{"compound": "PtPbSTe", "space_group": "#160", "method": "MACE-MPA-0 (machine-learned potential)", "G_Hill [GPa]": 9.49, "Young's modulus E in the Hill approximation [GPa]": 26.96, "c11 [GPa]": 88.87, "c12 [GPa]": 40.36, "c13 [GPa]": 53.03, "c33 [GPa]": 53.52}